{"formula": "MoMn₂B₄", "sg": "Immm, No. 71", "case": "(100) surface plane, 7.5 Å film", "xc": "BEEF-vdW", "magnetic moment [μB per atom]": 0.59}
{"formula": "Rb2MnHgCl6", "sg": "R-3", "case": "(11-20) surface, 10.9 Å film", "xc": "PBEsol", "remark": "not the ground state", "magnetic moment [μB per atom]": 0.50}